Within PBE, the (100) face of Hf3Ge2 (P4/mbm, no. 127) (7.2 Å slab) is found to have a work function of 3.89 eV.
The (100) face of ordered PtGe0.5Si0.5 (Pmn21, no. 31) (3.6 Å slab) was studied in PBEsol (remark: doubtful), where its work function equals 4.94 eV.
Within rev-vdW-DF2, a sheet of FeCoSeTe (Pmm2) (4 layers) (remark: doubtful) is found to have a work function of 4.03 eV.
Within PBEsol, the (111) face of L12 hafnium trialuminide (21.1 Å slab) is found to have a work function of 4.43 eV.
Within LDA, the (101) surface of CeFe2Si2 (I4/mmm) (3.6 Å film) (remark: doubtful) is found to have a work function of 4.88 eV.
The (100) face of LaCu2Si2 (I4/mmm, no. 139) (6.2 Å slab) was studied in r2SCAN, where its work function equals 3.88 eV.
The (11-20) face of Bi3Se2S (P-3m1, no. 164) (4.5 Å slab) was studied in PBE, where its work function equals 3.40 eV.
The neutral N_Al defect in a sheet of aluminium nitride (32-site supercell) was studied in PBE, where its work function equals 2.90 eV.
Within PBEsol, the (001) face of thorium digermanide (Cmcm, no. 63) (6.0 Å slab) is found to have a work function of 3.69 eV.
Within PBEsol, the (100) face of Pd2InSb (Pmn21, no. 31) (7.9 Å slab) is found to have a work function of 4.53 eV.
A sheet of ZnSiCS (R3m) (3 layers) was studied in PBE+D3(BJ) (remark: doubtful), where its work function equals 3.95 eV.
Within PBEsol, the (11-20) face of TaNb2N3 (P-6m2, no. 187) (8.8 Å slab) is found to have a work function of 4.26 eV.